According to rev-vdW-DF2, the band of the O-H stretch of OH bonded to Hf (the highest in wavenumber of 3 such; one mode per cell) at the reacting site before the step Hf-O-H* + Zr(NMe2)4 → Hf-O-Zr(NMe2)3* + HNMe2 (earlier: HfCl4 binds at O-H and loses Cl as HCl, then H2O replaces the grafted group's Cl with OH, releasing HCl (three times)) on α-cristobalite SiO2(101) surface with 4.9 single silanol groups per nm² (1.6 nm² surface cell) has a mean length of the stretching bonds of 0.964 Å.
According to r2SCAN+rVV10, the band of the antisymmetric Si-N stretch of NH bonded to two Si (mixed with the Si-O stretch of OH bonded to Si; one mode per cell) at the reacting site before the step O-H* + HfCl4 → O-HfCl3* + HCl on β-Si3N4(0001) with 6.0 OH and 6.0 NH per nm² (1.5 nm² cell) has a mean length of the stretching bonds of 1.717 Å, a Cartesian force constant between the bond's two atoms (along the bond) of 19.5 eV/Å² and a share of the named motion in the band of 36 %.
At the r2SCAN+rVV10 level, the band of the Hf-N stretch of N bonded to two C and Hf (mixed with the rock of CH3 bonded to C; 2 modes per cell) at the reacting site after the step Si-H* + Hf(NEtMe)4 → Si-Hf(NEtMe)3* + HNEtMe on (111) face of silicon with one hydrogen atom chemisorbed on each outermost atom (1.2 nm² surface cell) (remark: the product may have lower forms) shows a mean length of the stretching bonds of 2.011 Å, a Cartesian force constant between the bond's two atoms (along the bond) of 19.7 eV/Å² and a share of the named motion in the band of 33 %.
At the DFT-PBEsol level, the band of the antisymmetric Ru-C stretch of CH bonded to two C and Ru (mixed with the skeletal bend at CH bonded to two C and Ru; 2 modes per cell) at the reacting site after the step RuCp2 → Ru(C5H5)* + C5H5* on Ru(0001) with hcp-site O at one-quarter-monolayer coverage in a (2×2) arrangement (1.0 nm² surface cell) (remark: the product may have lower forms) shows a mean length of the stretching bonds of 2.165 Å.